Simulation summary

According to RPBE, bulk diffusion of Pt in Cu (remark: the same calculation in r2SCAN missed its lab check) has an energy barrier for migration of the pair formed by Pt on a Cu site and a Cu vacancy of 1.09 eV.